amorphous In-Ga mixed oxide with a molar In-to-Ga ratio of 1:1, O atom (bonded to 1 In and 2 Ga at 1.83 to 2.16 Å) (the lower in coupling of 2 such), defect-free, quenched sample 6 by r2SCAN (remark: such values missed their lab check; a learned potential made the glass) → ¹⁷O QCC (C_Q) 5.20 MHz, η (EFG) 0.48
Dy2O3 [Ia-3], interstitial Ni by DD-RSH-CAM (remark: a lower state may be missing; this method missed its lab check on levels) → E_ZPL (hole capture, initial charge +1) 4.79 eV, relaxation energy for hole capture in charge state +1 1.96 eV, photoluminescence peak energy for radiative recombination of a valence-band hole with the defect in charge state +1 2.84 eV, PL FWHM (300 K, hole capture, initial charge +1) 0.83 eV
sodium at the coincidence-lattice interface of copper (111) with the nitrogen-terminated (111) face of TiN, one solute atom per 0.66 nm², matched at 4:3 surface cells, rotated by 30°, TiN strained by -2.4% and -2.4% by RPBE (remark: the same calculation in r2SCAN missed its lab check; an idealized interface, with no sites tried inside the TiN; the two sides sheared, so it depends on the coverage) → Rice-Wang strengthening energy per solute atom (positive = strengthening, negative = embrittling), solute remaining on the Cu surface -0.84 eV
Q³ α-cristobalite SiO2(101) surface (4.9 SiOH nm⁻²), band of the O-H stretch of OH bonded to Si (the lower in wavenumber of 2 such; one mode per cell) at the reacting site after the step O-SiMe3* + Al2Me6 → O-Al2Me5* + SiMe4 (earlier: SiMe3(NMe2) binds at O-H and loses NMe2 as HNMe2), 1.6 nm² cell by rev-vdW-DF2 (remark: not checked against measurements; the product may have lower forms) → infrared intensity I⊥ (per cell, field perpendicular to the surface plane) 21 km/mol
sapphire (Al2O3), Ta_i, in its lowest form at each charge by DD-r2SCAN (remark: the supercell may bias an open shell's anisotropy; not checked against measurements) → lowest eigenvalue of the elastic dipole tensor in charge state +1, with the Fermi level at the VBM (positive for lattice expansion) 35.3 eV, second-largest principal value of the elastic dipole tensor Pij at q = +1 with the Fermi level at the valence band edge (positive sign for expansion) 35.3 eV, elastic dipole tensor, max. principal value (q = +1, EF at VBM, > 0 for expansion) 42.7 eV
reaction Sc(MeCp)3* → Sc(MeCp)2* + (MeCp)* on Al/Sc-terminated Al3Sc(111) precovered with 2.0 (MeCp) per nm², 2.03 nm² cell by harmonic transition-state theory on rev-vdW-DF2 (remark: this method missed its lab check on clean surfaces' barriers; the surface itself rearranges; the barrier may be too high, as the path starts above the reactants' lowest state; the layer rearranges into a higher form than its reference, and a lower one may exist; no saddle, and the path may rise further; may be too fast, as any rise to the separated fragments isn't counted) → log10 of the forward rate constant in s⁻¹ at 200 °C 7.1, log10 of the forward rate constant in s⁻¹ at 300 °C 7.9, log10 of the forward rate constant in s⁻¹ at 400 °C 8.6
amorphous Ga-Zn mixed oxide with a molar Ga-to-Zn ratio of 2:1, O atom (bonded to 2 Ga and 1 Zn; 3.20 Å from the defect) at interstitial H (charge +1; as a hydroxyl; nearest metals Zn at 2.3 Å, Ga at 2.4 Å, Ga at 2.9 Å, Zn at 3.0 Å and Ga at 3.1 Å) by r2SCAN (remark: such values missed their lab check; a learned potential made the glass; includes a lasting rearrangement of the glass) → ¹⁷O QCC (C_Q) 5.27 MHz, η (EFG) 0.29
Mg:Hf0.75Zr0.25O2 in the non-polar Pbcn phase, with Mg on 3.12% of cation sites and compensating V_O on 1.56% of O sites, stress-free, one quasi-random Hf23Zr8MgO63 cell by r2SCAN+rVV10 (remark: not checked against measurements) → smallest pseudocubic lattice constant 4.939 Å, bpc (apc ≤ bpc ≤ cpc) 5.198 Å, longest edge of the pseudocubic cell 5.670 Å
amorphous Si3N4 slab terminated by NH2 (4.3 nm⁻²) and NH (4.3 nm⁻²), C atom (in a molecule with no bond to the surface; bonded to 2 H, O and C) of intact adsorbed EtOH, coverage 0.86 per nm² by PBEsol ΔSCF on r2SCAN+rVV10 geometries (remark: not checked against measurements; one small patch, and a learned potential made the glass; the surface is metastable, as it has a lower form) → C 1s XPS binding-energy shift from gaseous ethanol C bonded to 2 H, O and C -1.57 eV
pristine Rh(111), band of the C-O stretch of CO bonded to Ni (one mode per cell) at the reacting site after the step Ni(CO)4 → Ni(CO)3* + CO*, 1.0 nm² cell by rev-vdW-DF2 (remark: not checked against measurements; the product may have lower forms) → infrared intensity I⊥ (per cell, field perpendicular to the surface plane) 440 km/mol
amorphous Ga-Zn mixed oxide with a molar Ga-to-Zn ratio of 5:1, Ga atom (with a share of the trapped electrons; neighbours O at 1.87, 1.94, 1.95 and 2.03 Å; nearest metal Ga at 2.47 Å; 4.9 Å from the defect) at interstitial H (charge -1; as a hydroxyl; nearest metals Ga at 2.3 Å, Zn at 2.4 Å, Ga at 2.6 Å, Ga at 3.1 Å and Zn at 3.2 Å) by HSE06 on r2SCAN geometries (remark: such values missed their lab check; a learned potential made the glass; metals trap two of the electrons; the sign means little, as η is near 1) → NQCC C_Q for Ga-71 19.1 MHz, η (EFG) 0.98
diamond-cubic Ge [Fd-3m], B on Ge's site next to N on Ge's site, at the measured lattice, charge 0, C3v symmetry, local vibrational mode: the 2nd highest of 3, 2-fold degenerate by PBEsol → harmonic wavenumber for a supercell of 64 lattice sites with single-k-point sampling 553 cm⁻¹